crystal; space group; functional; result
Pa1 Pt3; P63/mmc; DFT-r2SCAN; "unscreened Drude plasma frequency ħω_p 3.45 eV; lowest principal unscreened plasma frequency 3.11 eV; lowest bulk plasmon energy 14.70 eV; solar absorptivity of the opaque material 50 %; light transmittance τ_v of a 10 nm layer 25 %; energy width ΔE of the hyperbolic window 0.00 eV"
Pt6 Sn1 Zn1; P4/mmm; DFT-r2SCAN; "unscreened Drude plasma frequency ħω_p 4.25 eV; lowest bulk plasmon energy 22.81 eV; solar absorptivity of the opaque material 39 %; light transmittance τ_v of a 10 nm layer 11 %; energy width ΔE of the hyperbolic window 0.00 eV; mean imaginary part of the interband dielectric function from 800 to 2500 nm 29"
EuCd(OH)2Cl2; P3m1; DFT-r2SCAN; "unscreened Drude plasma frequency ħω_p 0.88 eV; lowest principal unscreened plasma frequency 0.25 eV; lowest bulk plasmon energy 0.80 eV; transparency bandwidth above the plasmon resonance 0.00 eV; solar absorptivity of the opaque material 90 %; light transmittance τ_v of a 10 nm layer 85 %"
Au1 Cu2 Ti2; P4/mbm; DFT-r2SCAN; "unscreened Drude plasma frequency ħω_p 3.38 eV; lowest principal unscreened plasma frequency 2.15 eV; lowest bulk plasmon energy 13.46 eV; solar absorptivity of the opaque material 45 %; light transmittance τ_v of a 10 nm layer 19 %; energy width ΔE of the hyperbolic window 0.00 eV"